Computed values

Formula & Case & Functional & Remark & Result \\
\hline
diffusion of the interstitial B along the Σ11 (113)[1-10] symmetric tilt grain boundary in fluorite CoSi2 & - & RPBE & not checked against measurements; a path might leave an antisite behind; the defect's lowest form includes an antisite, and might come apart; some host atoms leave their sites in the lowest form & migration barrier along the easiest direction, referenced to bulk -0.71 eV; migration barrier in the easiest direction minus the bulk's, plus the segregation energy -0.86 eV \\
amorphous 1:1:4 indium-gallium-zinc oxide & O atom (bonded to 2 Ga and 1 Zn; 2.77 Å from the defect) at an O vacancy with one H 3.8 Å away (charge -1; as H on metal; the missing O was bonded to 1 In, 1 Ga and 2 Zn; the metals nearest to the vacant site are Zn at 1.6 Å, In at 1.6 Å, Zn at 2.1 Å, Zn at 2.4 Å and Ga at 2.9 Å) & LAK on r²SCAN geometries & such values missed their lab check; a learned potential made the glass; it may ionize in a larger cell; metals trap two of the electrons, and in HSE06 such forms are almost never as stable as charge +1 & C_Q (e²qQ/h) of ¹⁷O 4.68 MHz \\
BP (space group F-43m) doped with S to 2.7×10²¹ cm⁻³ (6.25% substitution of P) & periodic array of neutral dopants, at the undoped r2SCAN lattice, no spin-orbit coupling & TASK on r²SCAN geometries & the same calculation in HSE06 missed its lab check & calculated host band gap change from the same number of free electrons alone (jellium countercharge, no dopant atoms) -0.038 eV; m*$_e$,opt of the undoped host at matched carrier density with jellium compensation 0.416 m₀; intraband plasma frequency of the pure host at equal electron doping with a homogeneous neutralizing background 2.98 eV \\
low-density amorphous InGaZnO$_4$ (5.24 g/cm³) & O atom (neighbours Ga at 1.85 Å (which has 4 O), In at 2.02 Å (5 O), In at 2.08 Å (5 O)), defect-free, quenched sample 6, 1 eV broadening, energy scale calibrated to ZnO's measured peak & LAK with a full core hole on r²SCAN geometries & such values missed their lab check; a learned potential made the glass & O K-edge XANES onset energy at σ = 0.25 Mb 531.70 eV; intensity-weighted mean energy of the O K-edge absorption (528–548 eV) 538.50 eV; energy of the 1st of 4 peaks in the oxygen K-edge X-ray absorption spectrum 532.8 eV; O K-edge absorption peak energy (2nd of 4 peaks) 535.9 eV; energy of the 3rd of 4 peaks in the O K-edge XAS spectrum 538.6 eV; oxygen K-edge absorption peak energy (4th of 4 peaks) 545.8 eV \\